First-principles data

[r2SCAN ΔSCF on r2SCAN+rVV10 geometries] bare Ru(0001) slab, C atom (in C8H8O2Ru; bonded to 2 H and 2 C; one of 2 alike) of reacted tricarbonyl(1,3-cyclohexadiene)ruthenium (split into C8H8O2Ru (on Ru) and CO (on Ru)), θ = 0.99 nm⁻² (remark: not checked against measurements; other products may be lower): initial-state part of the C 1s shift (relative to C bonded to 2 H and 2 C in gaseous Ru(chd)(CO)3, after adding the adsorbate-free surface's work function) = 0.68 eV
[r2SCAN ΔSCF on r2SCAN+rVV10 geometries] Mo(110) slab with a p(2×1) array of O adatoms in threefold-coordinated hollows (½ monolayer), C atom (in C2H5S; bonded to 3 H and C) of reacted EtSH (split into C2H5S (on Mo) and H (on Mo)), θ = 0.89 nm⁻² (remark: not checked against measurements; other products may be lower): initial-state part of the C 1s shift (relative to C bonded to 3 H and C in gaseous EtSH, after adding the adsorbate-free surface's work function) = 0.87 eV
[r2SCAN ΔSCF on r2SCAN+rVV10 geometries] low-cristobalite SiO2 (101) facet terminated by single silanols at 4.9/nm², C atom (bonded to H, 2 C and La; one of 15 alike) of intact adsorbed LaCp3, θ = 0.61 nm⁻² (remark: not checked against measurements): initial-state part of the C 1s shift (relative to C bonded to H, 2 C and La in gaseous LaCp3) = 0.04 eV
[r2SCAN ΔSCF on r2SCAN+rVV10 geometries] bare Cu(111), C atom (bonded to H, C and N; one of 2 alike) of intact adsorbed 1,3-dimethylimidazol-2-ylidene, coverage 1.14 per nm² (remark: not checked against measurements): initial-state part of the C 1s shift (relative to C bonded to H, C and N in gaseous IMe, after adding the adsorbate-free surface's work function) = 2.12 eV
[r2SCAN ΔSCF on r2SCAN+rVV10 geometries] bare Ir(111) slab, C atom (in C14H17Ru; bonded to 3 H and C; 4.9 Å above the adsorbate-free surface's top heavy atom) of reacted Ru(EtCp)2 (split into C14H17Ru (on Ir) and H (on Ir)), θ = 0.98 nm⁻² (remark: not checked against measurements; other products may be lower): initial-state part of the C 1s shift (relative to C bonded to 3 H and C in gaseous Ru(EtCp)2, after adding the adsorbate-free surface's work function) = 1.96 eV
[r2SCAN ΔSCF on r2SCAN+rVV10 geometries] bare TiN(100), C atom (bonded to N and 2 C; 4.2 Å above the adsorbate-free surface's top heavy atom) of intact adsorbed benzotriazole, coverage 0.86 per nm² (remark: not checked against measurements): initial-state part of the C 1s shift (relative to C bonded to N and 2 C in gaseous benzotriazole, 1.36, 1.39 and 1.41 Å from its heavy neighbours, after adding the adsorbate-free surface's work function) = -0.10 eV
[r2SCAN ΔSCF on r2SCAN+rVV10 geometries] hydroxylated (0001) surface of hexagonal La2O3 with 10.0 OH groups per nm², C atom (in C2H5S; bonded to 3 H and C) of the adsorbed product of the step OH* + EtSH → SEt* + H2O, θ = 0.83 nm⁻² (remark: not checked against measurements; one of several forms of this termination; the surface is metastable, as it has a lower form; the product may have lower forms): initial-state part of the C 1s shift (relative to C bonded to 3 H and C in gaseous EtSH) = -0.49 eV
[r2SCAN ΔSCF on r2SCAN+rVV10 geometries] bare amorphous InGaZnO4, C atom (bonded to O and Co; C-O 1.16 Å, C-Co 1.72 Å) of intact adsorbed dicobalt hexacarbonyl tert-butylacetylene, coverage 0.86 per nm² (remark: not checked against measurements; one small patch, and a learned potential made the glass): initial-state part of the C 1s shift (relative to C bonded to O and Co in gaseous CCTBA) = 1.22 eV